Hf4ZrS4Se6 (Cm); rVV10; volume: 25 Å³/atom
Zr2TeSe (Pmc21); SevenNet-0 (machine-learned potential); volume: 23 Å³/atom